We ran r²SCAN on Ta at the (10-12)[1-210] symmetric tilt grain boundary of hcp Ru (substitutional at a Ru site 2.9 Å from the GB plane, one solute per 0.69 nm²) (remark: this method missed its lab check) and found that its segregation energy from substitutional solution in bulk ruthenium (negative when the solute is bound) is -0.13 eV.